Crystal  System  Functional  Remark  Result
the gas-phase dissociative ionization e⁻ + HfCl(NMe2)3 → HfCl(NMe2)2⁺ + NMe2 + 2 e⁻  -  B2GP-PLYP-D3(BJ)//ωB97X-D3(BJ)  not checked against measurements  0 K thermochemical threshold energy 10.21 eV
monoclinic ZrO2  Cl_{i} defect  r²SCAN with HSE06 band edges  a lower state may be missing; a charge may not be stable; the host's gap may be too narrow  E(+1/0) - E_VBM 1.79 eV; E_CBM - E(+1/0) 3.42 eV; E(0/−1) - E_VBM 1.89 eV; E_CBM - E(0/−1) 3.32 eV